Calculated properties

With transition-state theory on optB88-vdW//r2SCAN+rVV10, we obtain for dimethylamine adsorbed on a full inhibitor layer of (dimethylamino)trimethylsilane (bound by SiMe3(NMe2) + H* → SiC3H9* + C2H7N; 0.7 per nm²) on model SiOCH: methylated a-SiO2, 2.8 Si-CH3 nm⁻², 1.4 OH nm⁻² (1.45 nm² periodic slab, gas held at 10 Pa) (remark: r2SCAN+rVV10 missed its lab check on layers' densities and losses; one patch of a glass that a learned potential made; the slab may have a lower form) a log10 of the equilibrium fractional coverage by the intact molecule, ignoring reactions (250 °C) of -7.5. Calculations on tetraisopropoxohafnium adsorbed on TiN(111) surface with a full O monolayer at bulk-continuation N sites, one in three O present as O-H (1.62 nm² periodic slab, gas held at 10 Pa) with transition-state theory on rev-vdW-DF2//r2SCAN+rVV10 (remark: not checked against measurements) yield a log10 of the equilibrium fractional coverage by the intact molecule, ignoring reactions (250 °C) of 0.0. With transition-state theory on ωB97M-V//r2SCAN+rVV10, we obtain for tetrakis(dimethylamido)hafnium adsorbed on a full inhibitor layer of (dimethylamino)trimethylsilane (bound by SiMe3(NMe2) + H* → SiC3H9* + C2H7N; 3.1 per nm²) on monoclinic HfO2(-111) hydroxylated to 2.3 OH/nm² at terminal sites and 2.3 OH/nm² at bridging sites (1.31 nm² periodic slab, gas held at 10 Pa) (remark: not checked against measurements; with estimated vibrations) a log10 of the equilibrium fractional coverage by the intact molecule, ignoring reactions (250 °C) of -8.8. With transition-state theory on optB88-vdW//r2SCAN+rVV10, we obtain for tris(methylcyclopentadienyl)yttrium adsorbed on a full inhibitor layer of aniline (bound by aniline → C6H6N* + ½ H2; 2.7 per nm²) on bare W(110) surface (1.48 nm² periodic slab, gas held at 10 Pa) (remark: not checked against measurements; with estimated vibrations) a log10 of the equilibrium fractional coverage by the intact molecule, ignoring reactions (250 °C) of -3.4. With transition-state theory on r2SCAN+rVV10, we obtain for bis(ethylcyclopentadienyl)ruthenium adsorbed on a full inhibitor layer of pinacolborane (bound by HBpin → BC6H12O2* + ½ H2; 2.5 per nm²) on bare Ru(0001) surface (1.57 nm² periodic slab, gas held at 10 Pa) (remark: not checked against measurements; with estimated vibrations) a log10 of the equilibrium fractional coverage by the intact molecule, ignoring reactions (250 °C) of -8.9. With transition-state theory on r2SCAN+rVV10, we obtain for RuO4 adsorbed on a full inhibitor layer of butyl(dimethylamino)dimethylsilane (bound by SiMe2(nBu)(NMe2) → SiC8H20N* + ½ H2; 1.3 per nm²), less one molecule per cell, on bare Cu(111) surface (1.48 nm² periodic slab, gas held at 10 Pa) (remark: not checked against measurements; a better pose may have been missed; with estimated vibrations) a log10 of the equilibrium fractional coverage by the intact molecule, ignoring reactions (250 °C) of 0.0.